DFT results

With DFT (PBEsol), we obtain for M'-yttrium tantalate [P2/c] (-3.6% biaxial (001) strain at constant perpendicular cell length) an average nearest-neighbor distance of 1.953 Å, a distance from yttrium to the closest atom in its first coordination shell of 2.242 Å and a d_max from Y to its first coordination shell of 2.348 Å.